Calculated properties

HSE06 predicts that oxygen interstitial in low-density a-InGaZnO4 with a density of 5.24 g cm⁻³ (at a site where it rests at charge 0 as a peroxide ion, with O bonded to Ga at 1.91 Å, Ga at 1.95 Å, and O bonded to In at 2.17 Å) (remark: a learned potential made the glass; not checked against measurements, and a related check on crystals missed; a single hole may be bound too weakly; one site in one model; a lower form of another sort isn't counted) has a trap depth E_c − E_t (0/-) of 0.63 eV, a trap depth E_c − E_t (-/2-) of 1.32 eV, a trap level E_t − E_v (0/-) of 1.96 eV and a trap level E_t − E_v (-/2-) of 1.27 eV.